Crystal	Space group	System	Theory	Average phonon thermal conductivity at 300 K from Boltzmann transport with an ML potential [W/m·K]	MLIP-BTE lattice thermal conductivity κ<sub>L</sub> in the best-conducting direction at 300 K [W/m·K]	LTC in the most thermally resistive direction at 300 K from the phonon Boltzmann equation with MLIP force constants [W/m·K]	Ratio of κ<sub>L</sub> along the most conductive direction to that along the least conductive at 300 K (Boltzmann transport, ML interatomic potential)	Mean phonon thermal conductivity κ<sub>ph</sub> at 300 K for isotopically pure material (Boltzmann transport, machine-learned force field) [W/m·K]	Phonon ⟨Γ/ω⟩ at 300 K (MLIP, BTE) [%]	experiment
Y<sub>2</sub>O<sub>3</sub> (yttrium sesquioxide)	R-3c	temperature: 300	Boltzmann equation in PET-MAD, on a structure that the potential relaxed and DFT didn't	13.78	13.88	13.58	1.02	13.78	1.6	Y2O3 (Ia-3): thermal conductivity = 13.4 W/(m K) (single crystal, 298 K)